## ordered Sn0.2Si0.3Ge0.5 (space group C2), -1% [100] uniaxial strain
DFT-PBEsol results
energy difference ΔE with respect to the unstrained lattice: 0.823 meV/atom
tension-positive uniaxial stress: -1.040 GPa

## Ba2O6SnTi (space group P4/mmm), -2.4% equibiaxial strain in (100)
rigid-ion Morse (force field) results
energy difference ΔE with respect to the unstrained lattice: 13.76 meV/atom
mean in-plane normal stress in the tension-positive convention: -7.139 GPa